First-principles data

At the ωB97M-V/SMD//B3LYP-D4 with no outer waters and a literature proton hydration energy level, the aqueous equilibrium [MoO2F2(OH)]⁻ + H2O ⇌ [MoO3F2(H2O)]²⁻ + H⁺ (remark: this method missed its lab check; the method's mean absolute error on like measurements is 4.1 log units) shows a pKa at 25 °C of 10.9 and a standard Gibbs energy of reaction at 25 °C of 62.4 kJ/mol.
At the LAK on r2SCAN geometries level, an In atom (bonded to 6 O at 2.12 to 2.40 Å) in In2O3 in the amorphous state (no defects, quench #4) (remark: such values missed their lab check, which had only other elements; a learned potential made the glass) shows a quadrupole coupling C_Q of ¹¹⁵In of 272 MHz.
At the LAK + Boltzmann transport with a constant relaxation time level, hexagonal magnesium nickel germanide MgNi6Ge6 (#191) (at the r2SCAN equilibrium geometry) (remark: the same calculation in r2SCAN missed its lab check on Hall coefficients for a constant mean free path; so anisotropic that a polycrystal's value can lie far from the mean) shows an ordinary weak-field Hall coefficient at 295 K (negative if electron-like) (field along a) of -1.74 ×10⁻¹⁰ m³/C, an ordinary weak-field Hall coefficient at 295 K (negative if electron-like) (field along c) of -2.68 ×10⁻¹⁰ m³/C and an ordinary weak-field Hall coefficient at 295 K (negative if electron-like) (averaged over directions) of -2.06 ×10⁻¹⁰ m³/C.
According to r2SCAN+rVV10, P incorporated on the W sublattice in 2H-WSe2 has a unpaired electrons (charge 0) of 1, a unpaired electrons (charge -1) of 0.0 and a local moment on the P atom (charge 0, in its PAW sphere) of 0.01 μB.
According to HSE06, P incorporated on the Al sublattice in aluminum nitride AlN (charge -1, spin 1/2, about Cs symmetry, nucleus: P with 2 N at 1.77 Å, part of the defect and with the most spin) (remark: this charge is never the stable one; the isotropic part lacks core polarization) has an isotropic ³¹P hyperfine coupling a of 492 MHz and an axial ³¹P hyperfine coupling b (A∥ = a + 2b) of 225 MHz.
According to r2SCAN, Ag at the Σ7 (21-30)[0001] symmetric tilt grain boundary in hcp Ru (substituting for Ru 2.3 Å from the boundary plane, one solute atom per 0.61 nm²) (remark: this method missed its lab check) has a segregation energy from a substitutional site in bulk Ru (negative if bound) of -0.60 eV.
According to RPBE//r2SCAN+rVV10, the reaction O-H* + B2H6 → O-B2H5* + H2 (first ligand exchange) on hydroxylated alpha-Al2O3 (0001) surface with 15.3 bridging OH groups per square nanometre (lateral cell area of 1.37 nm²) (remark: not checked against measurements; other bonds change too) has a reaction energy (from the separated reactants to the separated products) of 1.45 eV, a reaction energy (from the separated reactants to the adsorbed products, before desorption) of 1.49 eV and a desorption energy of the gaseous product of -0.03 eV.
According to rev-vdW-DF2, Mo((CH3)3CN)2(CH3)Cl adsorbed on Mo(110) (remark: a ligand is bound by another atom than usual) has a shortest bond from adsorbate Mo to surface Mo of 2.49 Å, a shortest bond from adsorbate C to surface Mo of 2.33 Å, a shortest bond from adsorbate H to surface Mo of 2.03 Å, a shortest bond from adsorbate N to surface Mo of 2.06 Å, a shortest bond from adsorbate Cl to surface Mo of 2.63 Å and a longest Mo-C bond length within the adsorbate of 2.67 Å.
According to PBEsol, P substituting for Al at the Σ9 (221)[1-10] symmetric tilt grain boundary in CsCl-type NiAl (one solute atom per 0.74 nm²) (remark: not checked against measurements) has a segregation energy from a substitutional site in bulk NiAl (negative if bound) (most stable site) of -0.91 eV.
At the transition-state theory on rev-vdW-DF2//r2SCAN+rVV10 level, the reaction OH* + aniline → NHPh* + H2O on beta-Si3N4 (0001) with 6.0 OH and 6.0 NH groups per nm² (at a gas pressure of 10 Pa, in a 1.50 nm² simulation cell) (remark: this method missed its lab check on sticking probabilities; the slab has a lower form) shows a log10 of the net rate per site in s⁻¹, ignoring competing reactions (150 °C) of -22.9, a log10 of the net rate per site in s⁻¹, ignoring competing reactions (250 °C) of -18.7, a log10 of the net rate per site in s⁻¹, ignoring competing reactions (350 °C) of -15.9 and a log10 of the net rate per site in s⁻¹, ignoring competing reactions (450 °C) of -13.9.
At the HSE06 on r2SCAN geometries level, an O atom (bonded to 3 In and 1 Zn; 3.05 Å from the defect) at an O vacancy holding one H (charge +1; as H on metal; the missing O was bonded to 3 In and 1 Ga; nearest metals Ga at 1.9 Å, In at 2.3 Å, In at 2.4 Å, In at 2.5 Å and In at 3.0 Å) in reduced-density amorphous InGaZnO4 (ρ = 5.53 g cm⁻³) (remark: such values missed their lab check; a learned potential made the glass) shows a quadrupole coupling C_Q of ¹⁷O of -1.24 MHz.
According to ωB97M-V/C-PCM//B3LYP-D4, the ethylenediamine-assisted reaction Si(OSiH3)2(OH)-OSiH3 + H2O (aq, Si-O cleavage, SiO2 cluster model) (extra explicit waters: 3, etchant: 1 M, mechanism: associative) (remark: this method missed its lab check) has a Gibbs energy barrier at 25 °C (largest rise from the reactants or any minimum reached first) of 52.6 kJ/mol and a log10 of the Eyring rate per bond in s⁻¹ (25 °C, 1 mol/L of etchant) of 3.6.
At the r2SCAN+rVV10 level, dicarbonyl(cyclopentadienyl)(ethyl)ruthenium adsorbed on O-terminated TiN(111) with 1 ML O on the sites of the next N layer and H on 1/3 of the O atoms (slab cell with a surface area of 0.93 nm²) (remark: not checked against measurements) shows a molecular adsorption energy (negative if bound) of -0.96 eV.
At the HSE06 level, an N dangling bond (backed by two Si) with added H near the interface of SiO2 on Si3N4 (in the amorphous Si3N4, 6.6 Å away from interface 2) (remark: one site in one model) shows a net spin moment (charge state 0) of 0.00 μB.
At the a mean-field microkinetic model on RPBE//rev-vdW-DF2 (worse than guessing on published processes) level, thermal atomic layer deposition of RhSi from [RhCl(CO)2]2 and then SiH3CH3 on the silicon-terminated RhSi(011) surface (MnP structure, b < a < c) (doses: 10 Pa for 2 s then 100 Pa for 10 s, with 5 s purges) (remark: this model missed its lab check; growth from the precursor alone may be false; the model has no sink for the precursor's carbon, so any that stays limits growth; no sign that the precursor is stable; some by-products' volatility is assumed; saturation is unsure, as dense layers rebuild the surface; a dose's limit may be the assumed depth at some temperatures) shows a highest temperature of the ALD window (scanned from 50 to 400 °C) of 400 °C.
At the r2SCAN+rVV10 level, the reaction SiMe3(NMe2) → C5H14NSi* + H* (by C-H scission; SiMe3(NMe2) = (dimethylamino)trimethylsilane) on bare Co(0001) surface (slab cell with a surface area of 0.84 nm²) (remark: not checked against measurements) shows a reaction energy (from the separated reactants to the adsorbed products, with the surface annealed) of -1.29 eV.